When a lead dopant on a lithium site in LiMnO2 in Fddd, #70 (site fraction 1/8) is calculated with hybrid DFT (HSE06) (remark: doubtful: two programs disagree under PBEsol), the largest single-site spin moment (m_max) is 4.415 μ_B.
We ran BLYP on RbMnCl3 in P4/mbm, #127 (remark: not the ground state) and found that its largest single-site spin moment (m_max) is 4.571 μ_B. In experiments on RbMnCl3 (phase not stated), the ordered moment is 3.9 μB (for Mn, 4.2 K, from (100)+(003)+(101) magnetic lines, neutron diffraction).
When Ti3AuN in Pm-3m, #221 is calculated with hybrid DFT (HSE06), the largest single-site spin moment (m_max) is 0.286 μ_B.
When a rhenium dopant on a zirconium site (4-fold site) in Zr3GeO8 in I-42m, #121 (8.33% Re doping) is calculated with DD-r2SCANH (remark: doubtful: differences from other cells or methods may come from unequal k-meshes, smearings or other settings), the largest single-site spin moment (m_max) is 0.573 μ_B.
We ran LAK on La4MnOS6 in P63mc, #186 (remark: not the ground state) and found that its largest single-site spin moment (m_max) is 4.394 μ_B.
We ran DFT (r2SCAN) on In8Al15GeP24 in R3, #146 and found that its largest single-site spin moment (m_max) is 0.148 μ_B.
We ran hybrid DFT (HSE06) on a (11-20) slab of Co3NiCu2 in P-6m2, #187 (6.2 Å thick film) (remark: doubtful: the run may have ended in a false, metastable or unconverged electronic or spin state) and found that its largest single-site spin moment (m_max) is 2.118 μ_B.
We ran AM05 on RuAgF6 in R-3, #148 and found that its largest single-site spin moment (m_max) is 1.901 μ_B.